First-principles data

| Formula | System | Functional | Remark | Segregation energy from the film's middle (negative if favorable) [eV per Si] |
|---|---|---|---|---|
| freestanding ZrO2 membrane with (-111) faces and 6 cation layers, derived from the monoclinic P21/c polymorph | dopants in the surface cation layer: 1 Si for Zr in a bare 2×1 cell of 89 Å² | r²SCAN on r²SCAN+rVV10 geometries | the same calculation in r2SCAN+rVV10 missed its lab check | -1.305 |